DFT results

| formula | symmetry | functional | quadrupole coupling size (Ir) [MHz] | highest NQR line (Ir) [MHz] |
|---|---|---|---|---|
| intermetallic NbV2Ir | Ama2 | r²SCAN | 26.6 | 13.3 |